Simulation summary

PBE0-D3(BJ)//ωB97X-D3(BJ) predicts that the reaction V(O)H(g) + e⁻ → VO⁺(g) + H⁻(g) + e⁻ (remark: not checked against measurements) has a thermodynamic threshold (T = 0 K) of 9.17 eV.

PBE0-D3(BJ)//ωB97X-D3(BJ) predicts that the dissociative attachment process e + AlH₂Br → Br + AlH₂⁻ in the gas phase (remark: not checked against measurements) has a thermodynamic threshold (T = 0 K) of 3.34 eV.

ωB97M-V//ωB97X-D3(BJ) predicts that the gas-phase dissociative electron attachment e⁻ + GaF3(NCMe) → GaF2(NCMe) + F⁻ (NCMe: acetonitrile) (remark: not checked against measurements) has a thermodynamic threshold (T = 0 K) of 2.26 eV.

PBE0-D3(BJ)//ωB97X-D3(BJ) gives the gas-phase dissociative electron attachment e⁻ + AlCl3(PMe3) → AlCl2(PMe3)⁻ + Cl (remark: not checked against measurements) a thermodynamic threshold (T = 0 K) of 3.98 eV.